Calculated properties

1. Ta2MoGa [P4/mmm, #123]: r2SCAN meta-GGA E_f -0.20 eV per atom
2. ZrTa2Ge6 [C222]: WC (remark: doubtful: it includes the strain energy of another functional's geometry) E_f -0.40 eV per atom
3. SrLa7 [Immm, #71]: HSE06 hybrid DFT (remark: doubtful: it includes the strain energy of another functional's geometry) E_f 0.05 eV per atom
4. Cs4RbCuSb2 [R-3m, #166]: DFT (PBEsol) E_f -0.34 eV per atom